[r2SCAN with semicore states] amorphous-phase InGaZnO₄, O atom (bonded to 2 In, 1 Ga and 1 Zn at 1.84 to 2.29 Å), pristine, quenched model 3 (remark: such values missed their lab check; a learned potential made the glass): quadrupole coupling C_Q of ¹⁷O = -1.59 MHz
[HSE06 on r2SCAN geometries] amorphous In-Ga-Zn-O (In:Ga:Zn = 1:3:6), O atom (bonded to 4 Zn; 3.61 Å from the defect) at interstitial H (charge -1; as H on metal; nearest metals Zn at 1.7 Å, Zn at 1.7 Å, Zn at 2.9 Å, Ga at 3.0 Å and Zn at 3.3 Å) (remark: such values missed their lab check; a learned potential made the glass; usually not the lowest form at this charge; includes a lasting rearrangement of the glass): quadrupole coupling C_Q of ¹⁷O = 2.91 MHz
[r2SCAN with semicore states] amorphous In-Ga-Zn-O (In:Ga:Zn = 3:1:2), O atom (bonded to 1 In, 1 Ga and 1 Zn at 1.83 to 2.13 Å), pristine, quenched model 3 (remark: such values missed their lab check; a learned potential made the glass): quadrupole coupling C_Q of ¹⁷O = -5.18 MHz
[LAK on r2SCAN geometries] amorphous In-Ga-Zn oxide (In:Ga:Zn = 2:1:1), O atom (bonded to 2 In and 1 Ga; to 3 In and 1 Ga without the defect; 2.47 Å from the defect) at an O vacancy holding one H (charge +1; as H on metal; the missing O was bonded to 2 In and 1 Ga; nearest metals In at 2.1 Å, In at 2.4 Å, Zn at 2.6 Å, Ga at 2.7 Å and Zn at 3.1 Å) (remark: such values missed their lab check; a learned potential made the glass): quadrupole coupling C_Q of ¹⁷O = -4.15 MHz
[LAK on r2SCAN geometries] amorphous In-Ga-Zn-O (In:Ga:Zn = 1:1:4), O atom (bonded to 1 In and 3 Zn; 3.06 Å from the defect) at an O vacancy holding one H (charge -1; as H on metal; the missing O was bonded to 4 Zn; nearest metals Zn at 1.5 Å, Zn at 1.7 Å, In at 2.1 Å, Zn at 2.7 Å and Zn at 3.3 Å) (remark: such values missed their lab check; a learned potential made the glass; it may ionize in a larger cell; metals trap two of the electrons, and in HSE06 such forms are almost never as stable as charge +1): quadrupole coupling C_Q of ¹⁷O = 2.72 MHz
[HSE06 on r2SCAN geometries] amorphous In-Ga-Zn-O (In:Ga:Zn = 2:2:1), O atom (bonded to 2 In and 2 Ga; to 1 In, 2 Ga and 1 Zn without the defect; 3.96 Å from the defect) at interstitial H (charge -1; as H on metal; nearest metals Zn at 1.6 Å, In at 2.3 Å, In at 2.6 Å, Ga at 3.4 Å and In at 3.6 Å) (remark: such values missed their lab check; a learned potential made the glass; usually not the lowest form at this charge): quadrupole coupling C_Q of ¹⁷O = 3.11 MHz
[DFT (r2SCAN)] amorphous In-Ga-Zn oxide (In:Ga:Zn = 10:1:1), O atom (bonded to 4 In; 2.90 Å from the defect) at interstitial H (charge -1; as a hydroxyl; nearest metals In at 2.6 Å, Zn at 2.6 Å, In at 2.7 Å, In at 2.8 Å and Zn at 2.9 Å) (remark: such values missed their lab check; a learned potential made the glass; it may ionize in a larger cell; metals trap two of the electrons, and in HSE06 such forms are almost never as stable as charge +1): quadrupole coupling C_Q of ¹⁷O = 3.85 MHz, field-gradient asymmetry η = 0.12
[DFT (r2SCAN)] amorphous In-Ga-Zn-O (In:Ga:Zn = 4:2:3), O atom (neighbours Ga at 1.87 Å (which has 4 O), In at 2.13 Å (4 O), In at 2.16 Å (5 O); 2.76 Å from the defect) at an O vacancy (charge 0; the missing O was bonded to 1 In, 1 Ga and 2 Zn; nearest metals Ga at 1.7 Å, Zn at 1.9 Å, Zn at 2.0 Å, In at 2.9 Å and Ga at 3.2 Å) (remark: such values missed their lab check; a learned potential made the glass; the sign means little, as η is near 1): quadrupole coupling C_Q of ¹⁷O = 4.48 MHz, field-gradient asymmetry η = 1